{"compound": "Pt6TaSb", "space_group": "P4/mmm", "method": "optB86b-vdW", "remark": "doubtful: it includes the strain energy of another functional's geometry", "heat of formation [eV/atom]": -0.40}
{"compound": "CaPdAgSi2", "space_group": "I-4m2", "method": "PET-OMat-S (machine-learned potential)", "G_VRH [GPa]": 37.58, "Young's modulus (Voigt–Reuss–Hill average) [GPa]": 99.27, "elastic tensor component C11 [GPa]": 141.8, "elastic tensor component C12 [GPa]": 46.05, "elastic tensor component C13 [GPa]": 77.61, "elastic tensor component C33 [GPa]": 155.7}
{"compound": "Fe7Hf2", "space_group": "C2/m", "system": "+3.38% shear strain between [100] and [010]", "method": "DFT-r2SCAN", "theoretical energy band gap [eV]": 0.00}
{"compound": "Zr2GeC MAX phase", "method": "DFT-PBEsol", "electronic density of states near the Fermi level (within about 0.2 eV) [states/eV per atom]": 0.353}
{"compound": "Sc3IrGaAl2SnGe", "space_group": "Ima2", "method": "DFT-r2SCAN", "atomic volume [Å³ per atom]": 18.4}
{"compound": "Zn2SbPO6", "space_group": "Cmcm", "method": "DFT-PBEsol", "heat of formation [eV/atom]": -1.80}
{"compound": "ReMo2SSe5", "space_group": "Cm", "method": "rev-vdW-DF2", "heat of formation [eV/atom]": -0.55}
{"compound": "GaRu2La", "space_group": "Cmcm", "method": "DFT-r2SCAN", "heat of formation [eV/atom]": -0.33}
{"compound": "IrRbS2", "space_group": "P-3m1", "method": "r2SCAN+D3(BJ)", "lowest zone-center optical phonon frequency (negative if imaginary) [cm^-1]": 74.32, "direction-averaged optical dielectric constant": 7.694, "zero-frequency electronic refractive index (directional average)": 2.774}
{"compound": "CrV2WN4", "space_group": "P-6m2", "system": "+3% uniaxial strain along [0001]", "method": "DFT (LDA)", "atomic volume [Å³ per atom]": 8.8}
{"compound": "In2SbAs", "space_group": "P-6m2", "system": "at 3 GPa", "method": "DFT-HSE06", "electronic density of states near the Fermi level (within about 0.4 eV) [states/eV per atom]": 0.327}
{"compound": "Sb6SeTe8", "space_group": "P3m1", "method": "rev-vdW-DF2", "atomic volume [Å³ per atom]": 32.0}